Simulation summary

[HSE06 on r²SCAN geometries] amorphous InGaZnO4 (cooled at 270 K/ps), O atom (bonded to 2 In and 1 Ga at 1.92 to 2.12 Å), defect-free, quenched sample 7 (remark: such values missed their lab check; a learned potential made the glass): ¹⁷O QCC (C_Q) = -3.84 MHz
[r²SCAN with semicore states] amorphous indium gallium zinc oxide with an atomic ratio of In:Ga:Zn = 3:1:1, O atom (bonded to 3 In at 2.11 to 2.17 Å), quenched, defect-free, sample ID 1 (remark: such values missed their lab check; a learned potential made the glass): ¹⁷O QCC (C_Q) = 3.85 MHz
[HSE06 on r²SCAN geometries] amorphous indium gallium zinc oxide with an atomic ratio of In:Ga:Zn = 1:2:1, O atom (bonded to 2 In and 1 Ga at 1.83 to 2.11 Å), quenched, defect-free, sample ID 1 (remark: such values missed their lab check; a learned potential made the glass): ¹⁷O QCC (C_Q) = 6.54 MHz
[r²SCAN with semicore states] amorphous indium gallium zinc oxide with an atomic ratio of In:Ga:Zn = 3:2:1, O atom (bonded to 1 In, 1 Ga and 2 Zn at 1.94 to 2.17 Å), quenched, defect-free, sample ID 1 (remark: such values missed their lab check; a learned potential made the glass; the sign means little, as η is near 1): ¹⁷O QCC (C_Q) = 3.49 MHz
[LAK on r²SCAN geometries] amorphous indium gallium zinc oxide with an atomic ratio of In:Ga:Zn = 3:1:2, O atom (bonded to 3 In; 3.55 Å from the defect) at interstitial H (charge -1; as H on metal; nearest metals In at 1.7 Å, Zn at 2.4 Å, Zn at 2.4 Å, Zn at 2.5 Å and In at 2.8 Å) (remark: such values missed their lab check; a learned potential made the glass; usually not the lowest form at this charge): ¹⁷O QCC (C_Q) = 5.87 MHz
[r2SCAN] amorphous indium gallium zinc oxide with an atomic ratio of In:Ga:Zn = 1:1:2, O atom (bonded to 4 Zn at 1.86 to 2.18 Å), quenched, defect-free, sample ID 6 (remark: such values missed their lab check; a learned potential made the glass): ¹⁷O QCC (C_Q) = -1.88 MHz, asymmetry η_Q of the quadrupole coupling tensor = 0.84
[r2SCAN] amorphous In2O3, O atom (bonded to 4 In; 3.29 Å from the defect) at an O vacancy holding two H (charge 0; as two H on metals; the missing O was bonded to 4 In; nearest metals In at 2.0 Å, In at 2.1 Å, In at 2.9 Å, In at 3.2 Å and In at 3.6 Å) (remark: such values missed their lab check; a learned potential made the glass; the structure isn't a minimum in HSE06): ¹⁷O QCC (C_Q) = 2.84 MHz, asymmetry η_Q of the quadrupole coupling tensor = 0.77